[DFT (r2SCAN)] 4H-silicon carbide [No. 186], magnesium-carbon pair (Mg(Si)–C(i)), 4H phase, q = -2, Si and C lattice sites with 4 Si–C distances of 1.88–1.89 Å and 4 C–Si distances of 1.88–1.90 Å, respectively (remark: such values missed their lab check; the frozen core may make Si's shifts 10 to 20% too large): initial-state ΔEB(Si 2p) w.r.t. perfect crystal (one atom at r = 3.9 Å from defect center, higher-valued of 2 site types at this r) = -0.79 eV